| formula | space group | system | method | shortest Ni–Ni distance [angstrom] |
|---|---|---|---|---|
| Al2 Co7 Ni1 Sc2 | P21 | middle pair | r2SCAN meta-GGA | 4.075 |
| Nb9 Ni2 Pt16 | C2/m | middle pair | r2SCAN meta-GGA | 3.966 |
| Co6 Ir5 Ni1 W4 | P1 | close pair | r2SCAN meta-GGA | 2.607 |
| Ga7 Ni1 Sb8 | Fmm2 | close pair | r2SCAN meta-GGA | 4.148 |
| Sr2NiPt5Ga8 | Imma | far pair | r2SCAN meta-GGA | 4.964 |
| Ga2 Mn2 Ni1 Pd9 | Cm | far pair | r2SCAN meta-GGA | 4.797 |